First-principles data

compound & space group & theory & result \\
\hline
Li₂Zn₂O₃ & C2 & r²SCAN & formation enthalpy -1.72 eV per atom \\
Ba2ScO3I & P4/nmm & r2SCAN+rVV10 & bulk modulus B0 44 GPa \\
K₂AgF₆ & I4/mmm & r2SCAN+rVV10 & net magnetization 0.00 μ_B/atom \\
xenotime-type LuAsO₄ & - & r2SCANh & calculated band gap 5.80 eV \\
Lu₂BiO₃F₃ & Imm2 & HSE06 & cell volume per atom 13.6 A^3/atom \\
BaP2N4 & I-4m2 & r²SCAN & D_calc 4.02 g/cc; energy relative to competing phases 154 meV per atom; atomization energy per atom 4.88 eV per atom \\
TlTaO₃ & R3m & HSE06 & calculated band gap 1.98 eV \\
CsNaS & P4/nmm & r²SCAN & D_calc 3.44 g/cc; energy relative to competing phases -44 meV per atom; atomization energy per atom 2.86 eV per atom \\
ScCuZnP2 & P-3m1 & r²SCAN & net magnetization 0.00 μ_B/atom \\
K₂YBiSe₄ & P2/m & r2SCAN+rVV10 & net magnetization 0.00 μ_B/atom \\
MnNi₂Pd & P4/mmm & r2SCAN+rVV10 & calculated band gap 0.00 eV \\
H₃₀Si₁₄C₆O₂₅ & P1 & an optimally tuned hybrid & calculated band gap 11.05 eV \\
ilmenite MgSnO₃ & - & vdW-DF-cx & net magnetization 0.00 μ_B/atom \\
Tl₂CdGeTe₄ & I4̄2m & HSE06 & calculated Eg (direct) 0.76 eV \\
CaBi₂Se₂S₂ & R3̄m & HSE06+D3 & formation enthalpy -0.99 eV per atom \\
BiAlO3 & Pbcm & r²SCAN & net magnetization 0.00 μ_B/atom \\